Calculated properties

Task: estimate the HISS result for the AgCu5 (110) surface (P4/mmm) (thickness t = 5.6 Å) (remark: doubtful: it includes the strain energy of another functional's geometry).
Answer: surface energy 1.26 J/m2

Task: estimate the HSE06 result for the MoN4Ti4 (101) surface (I4/m) (thickness t = 10.7 Å) (remark: doubtful: it includes the strain energy of another functional's geometry).
Answer: surface energy 2.70 J/m2

Q: What does PET-OMat-S (machine-learned potential) give for the Nb8Ni (110) surface (I4/mmm) (thickness t = 6.8 Å)?
A: The surface energy is 2.25 J/m2.

Q: What does PBEsol give for the C5Ta4Ti (010) surface (Immm) (thickness t = 8.8 Å)?
A: The surface energy is 1.83 J/m2.

Q: What does HSE06 give for the (010) surface of TaRu (Cmmm) (10.1 Å film) (remark: doubtful: it includes the strain energy of another functional's geometry)?
A: The surface energy is 3.00 J/m2.

Task: estimate the HSE06 result for the AgAuCaSr (110) surface (F-43m) (thickness t = 5.2 Å) (remark: doubtful: it includes the strain energy of another functional's geometry).
Answer: surface energy 0.44 J/m2

Q: What does LDA give for the (100) surface of IrPdGe2 (Pmn21) (5.4 Å film) (remark: doubtful: it includes the strain energy of another functional's geometry)?
A: The surface energy is 1.75 J/m2.

Q: What does SOGGA give for the CoH6LiNa2 (110) surface (Fm-3m) (thickness t = 9.9 Å) (remark: doubtful: it includes the strain energy of another functional's geometry)?
A: The surface energy is 0.64 J/m2.

Task: estimate the WC result for the HfRu2Si2 (100) surface (I4/mmm) (thickness t = 4.0 Å) (remark: doubtful: it includes the strain energy of another functional's geometry).
Answer: surface energy 2.49 J/m2

Q: What does MACE-MPA-0 (machine-learned potential) give for the CuNiRu (010) surface (Imm2) (thickness t = 7.2 Å)?
A: The surface energy is 2.02 J/m2.

Q: What does MACE-MPA-0 (machine-learned potential) give for the T-NbO4Y (001) surface (thickness t = 10.9 Å)?
A: The surface energy is 0.73 J/m2.

Q: What does HSE12s give for the (110) surface of MgLa2Al (Fm-3m) (10.8 Å film) (remark: doubtful: it includes the strain energy of another functional's geometry)?
A: The surface energy is 0.89 J/m2.